The (110) surface of MgAuBiTe3 (P21/m) (7.8 Å film) was studied in DFT-PBEsol, where its IP equals 4.93 eV.
Within N12, Ta substituting for Ag in phi-AgIn2 (I4/mcm) (1 in 8) is found to have a density of electronic states g(E) within roughly 0.4 eV on either side of the Fermi level of 0.470 states/eV per atom.